Simulation summary

formula; case; functional; quadrupole coupling eQVzz/h of ⁶⁷Zn [MHz]; field-gradient asymmetry η; net spin on the atom (in its Voronoi cell) [electrons]; net s spin on the atom (in its PAW sphere) [electrons]; net p spin on the atom (in its PAW sphere) [electrons]; net d spin on the atom (in its PAW sphere) [electrons]
zinc(II) oxide; Ag-for-Zn substitution next to a S-for-O substitution, charge 0, spin 1/2, about C3v symmetry, nucleus: Zn with 4 O at 1.97 to 2.02 Å, 4.69 Å from the atom with the most spin; HSE06; 6.74; 0.00; 0.004; 0.001; 0.002; 0.001